Calculated properties

At the DFT (PBEsol) level, Zr2TaSiC4 [#156] (at 4.5 GPa) (remark: without LO-TO splitting) shows a highest-frequency Γ mode without LO–TO splitting of 794 cm-1.